First-principles data

crystal & symmetry & case & method & remark & result \\
\hline
ruthenium (0001) bearing a complete H adlayer in the fcc positions & - & C atom (bonded to 3 H and C; one of 4 alike) of intact adsorbed SiH2(NEt2)2, at a coverage of 0.63/nm² & RPBE ΔSCF on r²SCAN+rVV10 geometries & its lab check passed, but had no case like this; at best metastable, as a reacted form is lower & core-level C 1s binding energy (from the Fermi level, calibrated to one measured line) 284.69 eV \\
WBr₅ on Si-terminated tetragonal WSi₂(112) with 14.5 preadsorbed Si atoms/nm² & - & A = 1.24 nm² & r²SCAN+rVV10//rev-vdW-DF2 & the same calculation in rev-vdW-DF2 missed its lab check on clean surfaces; it may split as it lands; the search may have missed a lower arrangement of the layer & adsorption energy (negative if bound) -3.68 eV; change in adsorption energy from the clean surface (positive if weaker) 0.07 eV \\
a-GaZnO (Ga:Zn = 1:2) & - & Ga atom (bonded to 4 O; 3.62 Å from the defect) at interstitial H (charge +1; as a hydroxyl; nearest metals Zn at 2.4 Å, Ga at 2.4 Å, Zn at 2.5 Å, Zn at 2.7 Å and Ga at 2.9 Å) & r²SCAN & not checked against measurements; a learned potential made the glass; without the cell's charged background, about 0.2 eV higher per unit of positive charge; with the core hole its sign may differ & initial-state Ga 1s binding-energy shift (relative to its element's mean in the defect-free film) 0.38 eV; initial-state Ga 1s binding-energy shift (relative to the same atom without the defect) 0.08 eV \\
2H-tungsten disulfide & - & hydrogen in an interstitial position, total spin moment of 1 μB in the 0 charge state and 0 μB in the -1 charge state & r²SCAN & such energies were too low in their lab check & vertical emission energy if radiative (electron capture at charge 0) 0.10 eV; vertical photoionization energy (electron release from charge -1) 0.29 eV; vertical emission energy if radiative (hole capture at charge -1) 0.80 eV; vertical photoionization energy (hole release from charge 0) 0.99 eV \\
amorphous Ga-Zn oxide (Ga:Zn = 1:5) & - & O atom (bonded to 4 Zn; 3.40 Å from the defect) at an O vacancy holding two H (charge 0; as two H on metals; the missing O was bonded to 1 Ga and 3 Zn; nearest metals Ga at 1.6 Å, Zn at 2.1 Å, Zn at 2.2 Å, Zn at 3.0 Å and Zn at 3.5 Å) & HSE06 on r²SCAN geometries & such values missed their lab check; a learned potential made the glass; includes a lasting rearrangement of the glass & quadrupole coupling C_Q of ¹⁷O 4.44 MHz \\
zinc-blende InP & F-43m & Se on P's site next to a vacancy of P, charge +1, spin 1/2, about C1 symmetry, nucleus: In with 2 P at 2.62 to 2.70 Å, 1 Se at 3.10 Å and 2 In at 3.14 to 3.29 Å, 3.14 Å from the atom with the most spin & DD-PBE0 on HSE06 geometries & this charge is never the stable one & net spin on the atom (in its Voronoi cell) 0.132 electrons \\
gaseous Ru(allyl)I(CO)3 & - & name: (allyl)tricarbonyliodoruthenium & G0W0@ωB97X-D3(BJ)//ωB97X-D3(BJ) & not checked against measurements & binding energy of occupied level 1 (counted from the highest, with levels of like energy grouped) 8.5 eV; binding energy of occupied level 2 (counted from the highest, with levels of like energy grouped) 9.5 eV; binding energy of occupied level 3 (counted from the highest, with levels of like energy grouped) 9.8 eV; binding energy of occupied level 4 (counted from the highest, with levels of like energy grouped) 9.8 eV; binding energy of occupied level 5 (counted from the highest, with levels of like energy grouped) 10.5 eV; binding energy of occupied level 6 (counted from the highest, with levels of like energy grouped) 12.0 eV \\
amorphous oxide with a metal composition of In:Ga:Zn = 3:1:1 & - & In atom (bonded to 6 O; 3.91 Å from the defect) at an O vacancy holding one H (charge +1; as H on metal; the missing O was bonded to 4 In; nearest metals In at 2.1 Å, In at 2.2 Å, In at 2.6 Å, In at 2.6 Å and In at 3.7 Å) & HSE06 on r²SCAN geometries & such values missed their lab check, which had only other elements; a learned potential made the glass; the sign means little, as η is near 1 & quadrupole coupling C_Q of ¹¹⁵In 238 MHz \\
bilayer of WSiGeN4 (N-Si-N-W-N-Ge-N from the bottom) on WSi2N4 in AbBcBbA AcCbCcA stacking & - & anion positions in capital letters, lowest plane first, strained to remove the lattice mismatch & LDA & not checked against measurements & energy relative to AbBcBbA BaAcAaB stacking 67.77 meV per unit cell; interlayer spacing between the facing atomic planes 3.627 Å; electrostatic potential step (vacuum above minus below) -538.9 mV \\
CH$_3$Br* dissociation to CH$_3$* + Br* over Si-terminated HfSi(210) (lattice constants b < c < a) & - & - & rev-vdW-DF2 & this method missed its lab check & activation barrier from the adsorbed reactant 0.62 eV; energy of the transition state relative to the gas-phase reactant -0.25 eV \\
Ti-O cleavage by aqueous acetic acid in a Ti(OH)$_3$-OTi(OH)$_3$ cluster representing TiO$_2$ & - & plus 3 explicit H2O, etchant conc. 1 M, route beginning with attachment of the incoming group to the metal & ωB97M-V/SMD//B3LYP-D4 & this method missed its lab check; includes the metal's uptake of water; the metal may hold too few waters; forms with a further bridge, which can be much lower, were left out & Gibbs energy of the reactant complex relative to the separated reactants (25 °C) -6.7 kJ/mol; Gibbs energy of the first transition state relative to the separated reactants (Ti-O forms, 25 °C) -1.7 kJ/mol; Gibbs energy of the first intermediate relative to the separated reactants (with the bond whole and a new group other than water on the metal, 25 °C) -18.3 kJ/mol; Gibbs energy of the second transition state relative to the separated reactants (H transfer, 25 °C) 5.6 kJ/mol; Gibbs energy of the second intermediate relative to the separated reactants (with the bond whole and a new group other than water on the metal, 25 °C) -7.2 kJ/mol; Gibbs energy of the product complex relative to the separated reactants (25 °C) 18.6 kJ/mol \\
amorphous SiO$_2$ with a surface OH density of 4.1 nm⁻² & - & reaction O-SiH2Me* + H2O → O-SiHMe(OH)* + H2 (co-reactant's ligand exchange; following O-H* + SiH3Me → O-SiH2Me* + H2; the grafted Si is bonded to one O of the surface), in-plane supercell area of 1.45 nm² & HSE06-D3(BJ)//r²SCAN+rVV10 & r2SCAN+rVV10 missed its lab check on barriers; one patch of a glass that a learned potential made & activation barrier (from the adsorbed state) 1.32 eV; transition-state energy (relative to the separated reactants) 0.69 eV; reverse barrier (from the adsorbed products) 1.86 eV \\
cubic indium oxide & - & osmium on the indium site, charge +3, spin 1, on the In site with 6 O at a mean 2.19 Å, about C2 symmetry, nucleus: In with 6 O at 2.10 to 2.38 Å, 3.92 Å from the atom with the most spin, mean of 2 alike & r²SCAN on HSE06 geometries & - & quadrupole coupling eQVzz/h of ¹¹⁵In -167 MHz; net spin on the atom (in its Voronoi cell) 0.001 electrons \\
β-silicon nitride & - & boron on the silicon site, neutral defect, S = 1/2, concentration 1 × 10²⁰ cm⁻³, directionally averaged & HSE06 (partly with r²SCAN force constants) + T-matrix and Boltzmann transport & the same calculation in r2SCAN missed its lab check; leaves out scattering by the defect's spin or reorientation; this method makes the pure crystal's conductivity far too high & lattice thermal conductivity at 300 K (with only the defect's mass change) 181 W/(m K); lattice thermal conductivity at 300 K (with only the defect's force-constant change) 144 W/(m K) \\
Al on the Si site near the interface of SiO$_2$ on Si(001) & - & 3.6 Å deep in Si, measured from interface 1 & HISS & one site in one model; one charge is only metastable; the same calculation in HSE06 missed its lab check & transition level above valence band of Si (+1/0) -0.15 eV \\
decomposition of adsorbed Mo((CH$_3$)$_3$CN)2Cl$_2$ into Mo(CH$_3$C(CH$_2$)(CH$_3$)N)((CH$_3$)$_3$CN)Cl$_2$* plus H* on molybdenum ((110) facet) preloaded with 11.4 O per square nanometre & - & in-plane cell area 1.75 nm² & harmonic transition-state theory on RPBE//rev-vdW-DF2 & the layer rearranges into a higher form than its reference, and a lower one may exist; it may split as it lands; the layer has a lower arrangement that the search missed; the barrier may be too high, as the path starts above the reactants' lowest state; may be too fast, as any rise to the separated fragments isn't counted; the reactant is unbound in this method, so this means little & log10 of the forward rate constant in s⁻¹ (200 °C) -5.0; log10 of the forward rate constant in s⁻¹ (300 °C) -1.7; log10 of the forward rate constant in s⁻¹ (400 °C) 0.6 \\
cyclo[C(CH$_2$CH$_2$)CHCHCHCH]* → cyclo[C(CH$_2$CH)CHCHCHCH]* + H* on Ir(100) & - & - & RPBE//rev-vdW-DF2 & - & activation barrier from the adsorbed reactant 0.21 eV \\
PtSi & Pnma & free-standing 1.68 nm thick (100) film, 24 atomic layers, both faces Si-terminated and cut 0.96 Å above the next Pt layer, 300 K, current along [010], by projection on atomic spheres & r²SCAN & - & share of the ballistic conductance (layer 1 from the top, Si) 3.0 %; share of the ballistic conductance (layer 2 from the top, Pt) 7.7 %; share of the ballistic conductance (layer 3 from the top, Pt) 8.1 %; share of the ballistic conductance (layer 4 from the top, Si) 1.9 %; share of the ballistic conductance (layer 5 from the top, Si) 2.1 %; share of the ballistic conductance (layer 6 from the top, Pt) 6.6 % \\
heavily doped CdTe (F-43m) with 6.25% substitution of Te by Sb ([Sb] = 9.0×10²⁰ cm⁻³) & - & ordered neutral dopants, r2SCAN+rVV10 lattice parameters of the pristine host, spin-orbit coupling neglected & TASK on r²SCAN geometries & not checked against measurements & shift of the valence band edge on doping (aligned at the host's cores) 0.249 eV; spectral weight kept by the valence band edge 82 %; share of the valence band edge on Sb 19 %; shift of the conduction band edge on doping (aligned at the host's cores) 0.107 eV; spectral weight kept by the conduction band edge 99 %; share of the conduction band edge on Sb 2.9 % \\
HfO2 & Pca21 & C on O's site next to Sc on Hf's site, in its lowest form at each charge & HSE & not checked against measurements & transition level above valence band (+3/+2) 2.85 eV; pressure coefficient of the transition level's height above the valence band (+3/+2) -24 meV/GPa; pressure coefficient of the transition level's depth below the conduction band (+3/+2) 33 meV/GPa \\
amorphous InGaZnO4 with 6.9 OH per nm² & - & band of the In-O stretch of OH bonded to Hf and In (one mode per cell) at the reacting site after the step O-HfCl3* + H2O → O-HfCl2(OH)* + HCl (earlier: HfCl4 binds at O-H and loses Cl as HCl), 1.2 nm² cell & GGA-PBEsol & one small patch, and a learned potential made the glass; other bonds also changed, which the equation doesn't show; the product may have lower forms & mean length of the stretching bonds 2.110 Å \\
wurtzite aluminum nitride & - & complex of an aluminum monovacancy and scandium on the aluminum site, charge -3, atom: N with 3 Al at 1.78 to 2.32 Å and 1 Sc at 1.94 Å, 1.9 Å from the defect & HSE06 ΔSCF on r²SCAN geometries & such values missed their lab check & core-level N 1s binding-energy shift (relative to the perfect crystal) -2.91 eV \\
initially clean α-MoO$_3$(010) surface after adsorption of 7.0 HF molecules per nm² & - & surface area of 1.29 nm² per cell & HSE06//r²SCAN+rVV10 & a rebuilt layer, which a real surface needn't reach; the slab may be too thin & highest occupied level of the slab's upper half (relative to vacuum) -9.52 eV; lowest unoccupied level of the slab's upper half (relative to vacuum) -5.85 eV \\
rutile tin dioxide & P4$_2$/mnm & manganese on the tin site, charge 0, spin 3/2, about D2h symmetry, nucleus: O with 1 Mn at 1.96 Å and 2 Sn at 2.09 Å, 1.96 Å from the atom with the most spin, mean of 2 alike & HSE & - & net p spin on the atom (in its PAW sphere) -0.025 electrons \\
fluorite calcium fluoride & - & complex of a fluorine monovacancy and yttrium on the calcium site, global-minimum configuration found for each charge state & r²SCAN & not checked against measurements & transition level above valence band (0/-1) 7.92 eV; pressure coefficient of the transition level's height above the valence band (0/-1) 36 meV/GPa; pressure coefficient of the transition level's depth below the conduction band (0/-1) 31 meV/GPa \\
CF2C(O)CC(CF3)O adsorbed on Al/Cu-terminated θ-CuAl2(101) & - & - & rev-vdW-DF2 & - & shortest bond from adsorbate O to surface Al 1.79 Å; shortest bond from adsorbate C to surface Al 2.13 Å; shortest bond from adsorbate C to surface Cu 2.16 Å; longest O-C bond length within the adsorbate 1.31 Å; longest C-C bond length within the adsorbate 1.53 Å; longest C-F bond length within the adsorbate 1.37 Å \\
amorphous oxide with a metal composition of In:Ga:Zn = 2:1:3 & - & Ga atom (bonded to 4 O; 2.07 Å from the defect) at an O vacancy (charge +2; the missing O was bonded to 2 Ga and 2 Zn; nearest metals Ga at 2.1 Å, Zn at 2.2 Å, Zn at 2.4 Å, Ga at 2.4 Å and Zn at 3.2 Å) & r²SCAN & such values missed their lab check; a learned potential made the glass & quadrupole coupling C_Q of ⁷¹Ga 32.3 MHz; field-gradient asymmetry η 0.63 \\
hafnium diboride & P6/mmm & silver diffusing interstitially & PBEsol on r²SCAN geometries & not checked against measurements & energy of the true interstitial above the lowest form, where it takes a host atom's site 3.64 eV \\
clean Co(0001) surface & - & surface Co atom (bonded to 9 Co, and to 2 C of the adsorbate; 0.2 Å above the adsorbate-free surface's top heavy atom) beside the adsorbed product of the step ZnEt2 → ZnEt* + Et*, at a coverage of 1.19/nm² & RPBE ΔSCF on r²SCAN+rVV10 geometries & its lab check passed, but had no case like this; the product may have lower forms; about the mean of a spin-split line & core-level Co 2p3/2 binding-energy shift (relative to the substrate's own line) -0.12 eV \\
CH$_3$I* → CH$_3$* + I*, Al/Cu-terminated η2-CuAl(001), axes b < c < a & - & - & harmonic transition-state theory on optB88-vdW//rev-vdW-DF2 & the same calculation in rev-vdW-DF2 missed its lab check on barriers & log10 of the forward rate constant in s⁻¹ (200 °C) 8.0; log10 of the forward rate constant in s⁻¹ (300 °C) 8.7; log10 of the forward rate constant in s⁻¹ (400 °C) 9.2; log10 of the backward rate constant in s⁻¹ (300 °C, per site at unit coverages) -9.3; log10 of the reaction probability per collision from the gas (300 °C) -0.8 \\
AlSb (F-43m) with Si on 3.12% of the Sb sites (5.4×10²⁰ cm⁻³) & - & periodic array of neutral dopants, at the undoped r2SCAN+rVV10 lattice, no spin-orbit coupling & r²SCAN & not checked against measurements & shift of the valence band edge on doping (aligned at the host's cores) 0.066 eV; spectral weight kept by the valence band edge 99 %; share of the valence band edge on Si 2.1 %; shift of the conduction band edge on doping (aligned at the host's cores) 0.040 eV; spectral weight kept by the conduction band edge 100 %; share of the conduction band edge on Si 0.6 % \\
an extra Sb atom in amorphous Ti37Al27C36 & - & relaxed from the largest voids, mean over sites & RPBE on r²SCAN geometries & the same calculation in r2SCAN missed its lab check; a learned potential made the glass; other atoms move most in some hops; an estimate, as the glass settled further at some sites; single hops understate the barrier to diffusion & solution energy at the easiest hop's saddle (against bulk Sb) 2.81 eV \\